{"formula": "aqueous cleavage of the Si-O bond of Si(CH3)2-O in the ring Si(CH3)2O(SiH2O)2 (a cluster model of a low-k organosilicate) by HF", "case": "microsolvated by 3 extra waters, 1 mol/L etchant, associative route", "xc": "ωB97M-V/C-PCM//B3LYP-D4", "remark": "this method missed its lab check; in ωB97M-V/SMD it lies below a neighboring minimum, so is no barrier from that side", "G(TS1) − ΣG(isolated reactants) at 25 °C (Si–F bond formation and 2 H transfers) [kJ mol⁻¹]": 93.5, "Gibbs free energy ΔG at 25 °C of the second transition state, involving cleavage of the Si–O bond and 2 hydrogen transfers, referenced to infinitely separated reactants [kJ mol⁻¹]": 98.3}
{"formula": "the aqueous oxidation of the Si-Ge bond of Si(OSiH3)2(GeH3)-GeH3 (a cluster model of SiGe under its native oxide) by HO2⁻", "case": "3 further explicit waters, etchant at 1 mol/L, multistep oxidation", "xc": "ωB97M-V/C-PCM//B3LYP-D4", "remark": "this method missed its lab check; no saddle was found, so a constrained structure stands in for it", "Gibbs free energy of the first transition state (Si-O bond formation) relative to the separated reactants at 25 °C [kJ mol⁻¹]": 37.3}